{"compound": "Ir2 O1 Y6", "space_group": "P2_1/c, no. 14", "method": "r2SCAN", "B [GPa]": 75.3}
{"compound": "La4 N2 Te3", "space_group": "Pnma, no. 62", "method": "r2SCAN+rVV10", "bulk modulus K [GPa]": 54}